DFT results

[transition-state theory on optB88-vdW//r²SCAN+rVV10] amorphous Ta2O5 with 4.7×10¹⁴ OH/cm², reaction C3H9Si* + H2O → C3H10OSi + H* at a full inhibitor layer of (dimethylamino)trimethylsilane (bound by SiMe3(NMe2) + H* → SiC3H9* + C2H7N; 3.9 per nm²), in-plane cell area 1.27 nm², pressure of the gas 10 Pa (remark: r2SCAN+rVV10 missed its lab check on layers' densities and losses; a higher saddle may lie on the way; one patch of a glass that a learned potential made; the loss may only thin the layer; the slab has a lower form; with estimated vibrations): log10 of the site-normalised net rate (s⁻¹) at 150 °C, parallel reactions not considered = -11.3, log10 of the site-normalised net rate (s⁻¹) at 250 °C, parallel reactions not considered = -8.9, log10 of the site-normalised net rate (s⁻¹) at 350 °C, parallel reactions not considered = -7.2, log10 of the site-normalised net rate (s⁻¹) at 450 °C, parallel reactions not considered = -6.0
[r²SCAN+rVV10] 5-atom niobium nucleus on the surface of monolayer MoS2, lowest-energy structure lying parallel to the surface: shortest Nb-Nb bond length in the cluster = 2.61 Å, distance to the nearest surface S atom = 2.32 Å, overall charge state of the cluster from Bader charge analysis = 3.76 e, net Hirshfeld spin moment of the cluster = 1.0 μ_B, adhesion energy of the cluster to the support, without cluster relaxation energy (positive = attractive) = 9.68 eV
[r²SCAN on r²SCAN+rVV10 geometries] adsorbate-free W(110), C atom (in C5O5W; bonded to O and W, and to 3 W of the surface; C-O 1.29 Å, C-W 2.12 Å, C-surface W 2.22 to 2.43 Å) of reacted W(CO)6 (split into C5O5W (on W) and CO (on W)), adsorbate coverage of 0.88 per nm² (remark: other products may be lower): ground-state Bader charge of C = -0.08 e, Bader charge of C with the core hole (hole charge included) = -0.67 e, increase in the adsorbate's Bader electron population with the core hole (an overestimate of the charge transfer) = 1.09
[HSE06 hybrid DFT] tetragonal P42/nmc Hf0.25Zr0.75O2, no applied stress, one SQS realization with cell contents Zr24Hf8O64 (remark: not checked against measurements): ε∞ (mean) = 4.67
[optB88-vdW//rev-vdW-DF2] reaction cyclo[C(C)CCHC(CC)CHCH]* → CCHC(CC)CHCHCC* on Ru(0001) precovered with 9.8 O per nm², surface cell area 1.02 nm² (remark: the same calculation in rev-vdW-DF2 missed its lab check on clean surfaces' barriers; the layer rearranges into a higher form than its reference, and a lower one may exist; an adsorbed state may be short-lived): reverse activation barrier from the adsorbed product = 0.78 eV
[r²SCAN with semicore states] amorphous In-Zn oxide (In:Zn = 1:2), O atom (bonded to 2 In and 2 Zn at 2.01 to 2.23 Å), defect-free, quenched sample 2 (remark: such values missed their lab check; a learned potential made the glass): oxygen-17 quadrupolar coupling C_Q = 6.32 MHz
[r²SCAN+rVV10//rev-vdW-DF2] elementary step O2* → 2O* on Rh(111) in the presence of 2.0 CH2CHCH2* per nm², surface cell area 1.01 nm² (remark: the same calculation in rev-vdW-DF2 missed its lab check on clean surfaces' barriers; the slab's lower magnetic state isn't used): activation energy from the adsorbed reactant = 0.12 eV, reverse barrier height, Eb,rev, from products at infinite separation on the surface = 2.99 eV
[r²SCAN + Boltzmann transport] CsCl-type RuAl(110) under a thin melt-quenched SiC layer, layer of 44 atoms per nm², mean of 2 samples, 101 Å² surface cell (remark: this method missed its lab check on pure metals; a learned potential made the layer): surface diffuseness 1 − p (0 = fully specular) = 0.481, resistivity increase due to surface scattering times film thickness, per surface, for thick films, averaged over the direction of current flow = 5.25 μΩ cm nm, resistivity size-effect coefficient per surface, Δρ × t, thick-film limit, transport along [001] = 1.93 μΩ cm nm, resistivity size-effect coefficient per surface, Δρ × t, thick-film limit, transport along [1-10] = 8.57 μΩ cm nm
[rev-vdW-DF2//r²SCAN+rVV10] amorphous Si3N4, surface groups: 4.3 NH2/nm² + 4.3 NH/nm², reaction Hf(NMe2)4 → HfC8H24N4* (in which the surface's N-Si bond parts; Hf(NMe2)4 = tetrakis(dimethylamido)hafnium), 1.16 nm² supercell (remark: r2SCAN+rVV10 missed its lab check on barriers; its edge-sharing tetrahedra may be unusually reactive; one patch of a glass that a learned potential made; the slab has a lower form): transition-state energy relative to the separated reactants = 0.30 eV
[HSE06 (partly with r²SCAN force constants) + T-matrix and Boltzmann transport] diamond-cubic Ge (Fd-3m), S on Ge's site, charge +1, 1 unpaired electron, no free-carrier scattering, 1e20 defects/cm³ (remark: the same calculation in r2SCAN missed its lab check on dopants that give free carriers; leaves out scattering by the defect's spin or reorientation; from a small supercell, whose images affect the defect strongly): κph at 300 K for a 20 nm phonon-boundary scattering length = 6.82 W/m·K, κph at 300 K for a 100 nm phonon-boundary scattering length = 12.3 W/m·K, κph at 300 K for a 1000 nm phonon-boundary scattering length = 18.6 W/m·K
[r²SCAN+rVV10] HfO2:Sr (monoclinic P21/c, 6.25 cat.% Sr, compensating V_O at 3.12% of O sites, dopants sequentially filling adjacent cation planes ⊥ polar-phase c axis), relaxed lattice, Hf30Sr2O62 simulation cell: mean Bader net atomic charge on strontium = 1.57 e, mean Bader net atomic charge on hafnium = 2.72 e, mean Bader net atomic charge on oxygen = -1.37 e
[RPBE//r²SCAN+rVV10] clean C54-TiSi2(001) surface, reaction H2 → H* + H*, 1.57 nm² supercell (remark: r2SCAN+rVV10 missed its lab check on barriers; the slab has a lower form): energy barrier with respect to the adsorbed state = 0.45 eV, transition-state energy relative to the separated reactants = 0.28 eV
[DD-PBE0 on HSE06 geometries] 4H-SiC (P63mc), carbon-site boron adjacent to carbon-site boron, 4H polytype, charge -1, spin 1/2, on the quasi-cubic site of C and the quasi-cubic site of C, about Cs symmetry, nucleus: C with 4 Si at 1.84 to 1.89 Å, 3.1 Å from the atom with the most spin: isotropic ¹³C hyperfine coupling constant = 0.92 MHz, b(¹³C) (where A∥ = a + 2b) = 1.98 MHz, Voronoi atomic spin population ρ = 0.018 electrons
[B2GP-PLYP-D3(BJ)//ωB97X-D3(BJ)] gas-phase DEA reaction RhClBr2 + e⁻ → RhClBr + Br⁻ (remark: not checked against measurements; a ground state's spin is unsure): thermochemical reaction threshold ΔE(0 K) = -1.21 eV
[scalar-relativistic r²SCAN] single gas-phase pair of neutral Br and Kr atoms, classical trajectories on the repulsive branch of the lowest potential curve found, at the stated c.m. energy (remark: not checked against measurements): momentum transfer cross-section σmt at a collision energy of 100 eV = 4.75 Å², momentum transfer cross-section σmt at a collision energy of 300 eV = 2.83 Å², momentum transfer cross-section σmt at a collision energy of 1000 eV = 1.48 Å², momentum transfer cross-section σmt at a collision energy of 3000 eV = 0.776 Å²
[optB88-vdW//rev-vdW-DF2] MoO2(acac)2 adsorbed on Mo(111), acac: acetylacetonate (remark: the same calculation in rev-vdW-DF2 missed its lab check; some starts fell apart, so it may be short-lived): adsorbate binding energy (negative = attractive) = -6.75 eV, formation energy relative to Mo(s), CH4(g), H2O(g) and H2(g) = 2.88 eV
[ωB97M-V/SMD//B3LYP-D4 with 12 explicit outer waters] aqueous C3H6NO2⁻, singlet; ligand, in any protonation state: β-alaninate: avg. total IAO charge on outer H₂O = -0.46 e
[r²SCAN+rVV10] Mg(EtCp)2 adsorbed on α-cristobalite SiO2(101) with 4.9 single silanols per nm², molecularly adsorbed at 0.61 per nm²: shortest Mg-O bond length between adsorbate and surface = 2.22 Å, largest adsorption-induced change in Mg-C bond length = 0.153 Å
[rev-vdW-DF2] SiH3 overlayer on tetragonal MoSi2(110) (mixed Mo/Si termination), surface cell area 1.25 nm²: work function at a coverage of 4.0 per nm² = 4.57 eV, Bader net charge per adsorbed species (mean) at 4.0/nm² = -0.17 e, work function at a coverage of 4.8 per nm² = 4.45 eV, Bader net charge per adsorbed species (mean) at 4.8/nm² = -0.17 e, work function at a coverage of 5.6 per nm² = 4.34 eV, Bader net charge per adsorbed species (mean) at 5.6/nm² = -0.17 e
[ωB97M-V/C-PCM//B3LYP-D4] the aqueous cleavage of the Si-N bond of Si(NHSiH3)2(OH)-NHSiH3 (a cluster model of silicon nitride) by HF with H3PO4, 3 further explicit waters, etchant at 1 mol/L, its parts already together, associative path (remark: this method missed its lab check): Gibbs energy of the third reaction intermediate (adduct) minus the summed Gibbs energies of the individual reactants at 25 °C = -26.5 kJ mol⁻¹, ΔG of adduct intermediate IM4 with respect to the separate reactants at 25 °C = -16.7 kJ mol⁻¹, relative Gibbs energy of TS4 (Si-O bond breaking, 25 °C, separated reactants set to zero) = 36.1 kJ mol⁻¹, G(fifth intermediate, adduct) − G(separated reactants) at 25 °C = 4.7 kJ mol⁻¹, Gibbs free energy of intermediate 6 (adduct) relative to the separated reactants at 25 °C = 0.7 kJ mol⁻¹, Gibbs free energy of the fifth transition state (Si–N bond cleavage) relative to the separated reactants at 25 °C = 11.0 kJ mol⁻¹
[B2GP-PLYP-D3(BJ)//ωB97X-D3(BJ)] gas-phase dissociative electron attachment e⁻ + Ti(SiH3)(OMe)3 → Ti(SiH3)(OMe)2 + OCH3⁻ (remark: not checked against measurements): thermochemical reaction threshold ΔE(0 K) = 3.05 eV
[r²SCAN+rVV10] Si-doped antipolar orthorhombic Pbca HfO2 with 6.25% of the cation sites occupied by Si, epitaxially strained to the (001) plane of the polar phase at -3% biaxial strain, in its own lowest-energy orientation, single Hf30Si2O64 SQS (remark: not checked against measurements): shortest pseudocubic lattice parameter = 4.838 Å, median of the three pseudocubic lattice parameters = 5.112 Å, longest edge of the pseudocubic cell = 5.213 Å
[r2SCAN meta-GGA] amorphous InGaZnO4 of low density (5.53 g/cm³), Ga atom (neighbours O at 1.81, 1.84, 1.89 and 1.91 Å; nearest metal Ga at 3.01 Å; 6.8 Å from the defect) at an O vacancy holding one H (charge 0; as H on metal; the missing O was bonded to 1 In and 2 Ga; nearest metals Ga at 1.6 Å, In at 2.1 Å, Ga at 2.4 Å, In at 3.5 Å and Zn at 3.5 Å) (remark: not checked against measurements; a learned potential made the glass; this method's Ga and In couplings were 30 to 70% too small in two measured radicals; the isotropic part lacks core polarization; this form is never the stable one in HSE06): isotropic hyperfine parameter for ⁶⁹Ga = 37.5 MHz, ⁶⁹Ga hyperfine tensor principal component with the smallest absolute value = 34.2 MHz, intermediate-magnitude principal value of the ⁶⁹Ga hyperfine tensor = 35.0 MHz, principal value of A(⁶⁹Ga) with the largest magnitude = 43.1 MHz
[ωB97X-D3(BJ)] gas-phase reaction Hf(CH3)2Cp2 + HOSiH2OSiH2OH → Hf(OSiH2OSiH2OH)(CH3)2Cp + CpH, second reactant: a molecular model of a pair of neighbouring silanols; surface modeled: silica: r_H–C (new bond in product 2) = 1.11 Å, MBO(H–C) for the new bond in the second product = 0.92
[HSE06 on r²SCAN+rVV10 geometries] monoclinic (P21/c) HfO2 with Ce on 6.25% of the cation sites, stress-free, one quasi-random Hf30Ce2O64 cell (remark: not checked against measurements): offset of the highest occupied level from that of the polar Pca2_1 phase, aligned at the anions = 0.03 eV, anion-aligned conduction band edge, with the polar Pca21 phase's conduction band edge as zero = 0.08 eV
[r²SCAN with a full core hole] non-crystalline In–Ga–Zn oxide with [In]:[Ga]:[Zn] = 4:1:1, O atom (neighbours In at 2.00 Å (which has 5 O), In at 2.06 Å (6 O), In at 2.19 Å (5 O)), pristine, quenched model 3, 1 eV broadening, energies calibrated against the measured ZnO peak (remark: not checked against measurements; a learned potential made the glass): O K-edge XANES peak height (absolute cross section, peak 1 of 5) = 0.94 Mb, σ_abs at O K-edge peak 2 of 5 = 0.63 Mb, O K-edge absorption cross section at the 3rd of 5 peaks = 0.63 Mb, oxygen K-edge X-ray absorption cross section at peak 4 of 5 = 0.56 Mb, oxygen K-edge X-ray absorption cross section at peak 5 of 5 = 0.39 Mb
[LAK on r²SCAN geometries] non-crystalline In–Ga–Zn oxide with [In]:[Ga]:[Zn] = 2:1:1, In atom (bonded to 5 O; 2.61 Å from the defect) at interstitial H (charge -1; as a hydroxyl; nearest metals Zn at 2.5 Å, Zn at 2.6 Å, In at 2.6 Å, In at 2.8 Å and Ga at 2.8 Å) (remark: such values missed their lab check, which had only other elements; a learned potential made the glass; metals trap two of the electrons, and in HSE06 such forms are almost never as stable as charge +1; includes a lasting rearrangement of the glass): quadrupole coupling constant C_Q of ¹¹⁵In = -146 MHz
[r²SCAN on HSE06 geometries] diamond (C), substitutional nitrogen adjacent to a hydrogen interstitial, charge +1, spin 1/2, about C3v symmetry, nucleus: C with 4 C at 1.52 to 1.55 Å, 2.27 Å from the atom with the most spin, mean of 3 alike (remark: in a test radical the isotropic part was over 25% off the all-electron value): isotropic ¹³C hyperfine coupling constant = 28.4 MHz, b(¹³C) (where A∥ = a + 2b) = 4.69 MHz
[HSE06+D3(BJ)//r²SCAN+rVV10] 2-atom Mo cluster on bare Si0.5Ge0.5(100), with buckled dimers (p(2×2)), non-reacted adsorption configuration (remark: the same calculation in r2SCAN+rVV10 missed its lab check; an atom lies within the surface; may include a change of the surface itself; rests on an intact structure that is metastable against reacting with the surface; the program warned about an electronic state): energy of the heaped or upright form less the flat-lying form = 0.86 eV
[rev-vdW-DF2] AlN(10-10) slab with a single H adsorbed on every top-layer N and a single NH2 on every top-layer Al, band of the N-H stretch of weakly hydrogen-bonded NH bonded to three Al (one mode per cell) at the reacting site before the step N-H* + MoO2Cl2 → N-MoO2Cl* + HCl, cell area 0.9 nm² (remark: not checked against measurements): IIR per cell (E ⊥ surface) = 18 km/mol
[PBEsol ΔSCF on HSE06 geometries] a-Al2O3/a-SiO2 stack, Si atom (bonded to 3 O at 1.62 to 1.64 Å; 1.5 Å from the defect's centre; 5.5 Å into the amorphous SiO2 from the interface) at an O vacancy (charge 0; 5.9 Å into the amorphous SiO2 from the interface) in a stack (remark: atoms' shifts narrowly missed their lab check; one small model of the interface; the frozen core made Si's shifts 12% too large in test molecules): EB(Si 2p, with defect) − EB(Si 2p, same atom without defect) = -0.78 eV, initial-state Si 2p binding energy shift relative to the same atom in the defect-free structure = -0.04 eV, final-state relaxation contribution to the Si 2p BE shift vs. the same atom with no defect = -0.74 eV
[ωB97M-V//ωB97X-D3(BJ)] gas-phase reaction e + SbCl3(NH3) → SbCl2(NH3) + Cl⁺ + 2e (remark: not checked against measurements): thermochemical reaction threshold ΔE(0 K) = 16.43 eV